La$_5$Ag$_2$Sn [I4/mcm] was studied in r2SCAN, where its ΔH$_f$ equals -0.40 eV atom⁻¹.